Simulation summary

tetragonal Au3Nb (P4/mmm) was studied in HSE, where its minimum optical phonon frequency ω_min at the Γ point (imaginary modes negative) equals 65.50 cm^-1.